IrNiAs2Se2 (No. 7)
functional: r2SCAN
formation energy: -0.4 eV/atom

Pd-Ag-Au compound Pd4Ag4Au (No. 139)
functional: r2SCAN
density: 12.04 g/cm³
energy above competing phases: 6 meV/atom
cohesive energy: 3.57 eV/atom
states at Fermi level: 0.41 per eV per atom

iron nickel silicide FeNiSi4 (No. 123)
functional: r2SCAN
shear modulus: 104 GPa
Young's modulus: 259 GPa

scandium vanadium carbide Sc3V15C13 (No. 10)
functional: r2SCAN
net magnetic moment: 0.0 μB/atom

Sc-Pt-In compound Sc5Pt2In4 (No. 55)
functional: r2SCAN
formation energy: -0.9 eV/atom

lutetium aluminum oxide LuAlO3 (No. 206), (100) slab
functional: r2SCAN
remark: may be polar
surface energy: 2.3 J/m2

TiAl2Ac2BaO9 (No. 194)
functional: r2SCAN
shear modulus: 107 GPa
Young's modulus: 269 GPa

calcium dysprosium osmium silicide CaDyOs2Si2 (No. 129)
functional: r2SCAN
volume: 20 Å³/atom

tin molybdenum oxide Sn2MoO7 (No. 14)
functional: r2SCAN+rVV10
volume: 12 Å³/atom

potassium calcium bromide K2CaBr4 (No. 55)
functional: r2SCAN+rVV10
calculated least direct gap: 4.93 eV

yttrium hafnium gallium nitride Y6Hf12Ga4N9 (No. 12), (20-3) slab
functional: r2SCAN
surface energy: 2.0 J/m2

MgCd2BeS4 (Pc)
functional: r2SCAN+rVV10
net magnetic moment: 0.0 μB/atom